First-principles data

At the transition-state theory on ωB97M-V//PBE0-D3(BJ) level, the gas-phase reaction PH2(NiPr2) → PH2(NHiPr) + propene (remark: not checked against measurements) shows a log10 of the high-pressure-limit unimolecular rate constant k∞ in s⁻¹ at 200 °C of -18.1, a log10 of the high-pressure-limit unimolecular rate constant k∞ in s⁻¹ at 300 °C of -12.5 and a log10 of the high-pressure-limit unimolecular rate constant k∞ in s⁻¹ at 400 °C of -8.6.